First-principles data

1. K4Sn3Nb8O24 (space group R3m): r²SCAN theoretical density 5.25 g/cm^3, signed distance to the hull of all other phases (positive above) 75 meV per atom, E_coh per atom 5.95 eV per atom, DOS at EF 0.21 per eV per atom
2. CoMn5N4 (space group P4/mmm): r²SCAN theoretical density 6.28 g/cm^3, signed distance to the hull of all other phases (positive above) 39 meV per atom, E_coh per atom 4.49 eV per atom, DOS at EF 0.29 per eV per atom
3. LiGaAlSnSb (space group R3m): r2SCAN+rVV10 theoretical density 4.69 g/cm^3, E_coh per atom 3.18 eV per atom
4. BiInS2 (space group P6_3/mcm): r2SCAN+rVV10 theoretical density 6.17 g/cm^3, signed distance to the hull of all other phases (positive above) 18 meV per atom, E_coh per atom 3.40 eV per atom, DOS at EF 0.05 per eV per atom